Computed values

Ba3SrMg4F16 (Cm, no. 8) by r2SCAN (remark: signs depend on the cell's orientation) -> electronic part of the linear electro-optic coefficient r31 -0.01 pm/V, electronic part of the linear electro-optic coefficient r13 0.00 pm/V, electronic part of the linear electro-optic coefficient r23 -0.01 pm/V, electronic part of the linear electro-optic coefficient r62 0.06 pm/V, electronic part of the linear electro-optic coefficient r33 0.03 pm/V, electronic part of the linear electro-optic coefficient r11 -0.02 pm/V
huntite-type terbium aluminum borate by r2SCAN (remark: signs depend on the cell's orientation) -> electronic part of the linear electro-optic coefficient r11 -0.73 pm/V, electronic part of the linear electro-optic coefficient r41 0.00 pm/V
bismuth germanate (Bi4Ge3O12) (I-43d, no. 220) by r2SCAN (remark: signs depend on the cell's orientation) -> electronic part of the linear electro-optic coefficient r41 -0.42 pm/V
Y2Cu2O2TeSe (P4mm, no. 99) by r2SCAN (remark: signs depend on the cell's orientation) -> electronic part of the linear electro-optic coefficient r33 0.33 pm/V, electronic part of the linear electro-optic coefficient r51 -0.09 pm/V, electronic part of the linear electro-optic coefficient r13 -0.07 pm/V
AgBi2SbS6 (R3, no. 146) by r2SCAN and r2SCAN+rVV10 (remark: signs depend on the cell's orientation) -> electronic part of the linear electro-optic coefficient r33 1.38 pm/V, electronic part of the linear electro-optic coefficient r22 0.90 pm/V, electronic part of the linear electro-optic coefficient r13 -0.48 pm/V, electronic part of the linear electro-optic coefficient r11 -1.19 pm/V, electronic part of the linear electro-optic coefficient r51 -0.53 pm/V, electronic part of the linear electro-optic coefficient r41 0.00 pm/V
ZnN2H4Te (P21, no. 4) by r2SCAN and r2SCAN+rVV10 (remark: signs depend on the cell's orientation) -> electronic part of the linear electro-optic coefficient r12 1.03 pm/V, electronic part of the linear electro-optic coefficient r61 1.12 pm/V, electronic part of the linear electro-optic coefficient r32 0.35 pm/V, electronic part of the linear electro-optic coefficient r22 -1.04 pm/V, electronic part of the linear electro-optic coefficient r41 0.07 pm/V, electronic part of the linear electro-optic coefficient r63 0.04 pm/V
tungsten diselenide (WSe2) (P-6m2, no. 187) by r2SCAN and r2SCAN+rVV10 (remark: signs depend on the cell's orientation) -> electronic part of the linear electro-optic coefficient r22 0.37 pm/V
Ba2Cu2O5 (Pna21) by r2SCAN (remark: signs depend on the cell's orientation) -> electronic part of the linear electro-optic coefficient r33 5.16 pm/V, electronic part of the linear electro-optic coefficient r23 0.15 pm/V, electronic part of the linear electro-optic coefficient r42 0.10 pm/V, electronic part of the linear electro-optic coefficient r51 -0.04 pm/V, electronic part of the linear electro-optic coefficient r13 -0.03 pm/V
ZnInGaSe3S (P1, no. 1) by r2SCAN and r2SCAN+rVV10 (remark: signs depend on the cell's orientation) -> electronic part of the linear electro-optic coefficient r41 -2.80 pm/V, electronic part of the linear electro-optic coefficient r52 -2.80 pm/V, electronic part of the linear electro-optic coefficient r63 -2.83 pm/V, electronic part of the linear electro-optic coefficient r53 0.21 pm/V, electronic part of the linear electro-optic coefficient r11 0.16 pm/V, electronic part of the linear electro-optic coefficient r21 -0.22 pm/V
SrCa2WO6 (R3) by r2SCAN (remark: signs depend on the cell's orientation) -> electronic part of the linear electro-optic coefficient r33 -0.47 pm/V, electronic part of the linear electro-optic coefficient r13 -0.16 pm/V, electronic part of the linear electro-optic coefficient r51 -0.16 pm/V, electronic part of the linear electro-optic coefficient r22 0.56 pm/V, electronic part of the linear electro-optic coefficient r11 0.28 pm/V, electronic part of the linear electro-optic coefficient r41 0.00 pm/V
HfNiGe (F-43m) by r2SCAN (remark: signs depend on the cell's orientation) -> electronic part of the linear electro-optic coefficient r41 1.86 pm/V
ZnBe2Te3 (Cc, no. 9) by r2SCAN (remark: signs depend on the cell's orientation) -> electronic part of the linear electro-optic coefficient r33 -1.78 pm/V, electronic part of the linear electro-optic coefficient r21 -1.22 pm/V, electronic part of the linear electro-optic coefficient r62 -1.23 pm/V, electronic part of the linear electro-optic coefficient r11 1.27 pm/V, electronic part of the linear electro-optic coefficient r51 0.86 pm/V, electronic part of the linear electro-optic coefficient r23 0.85 pm/V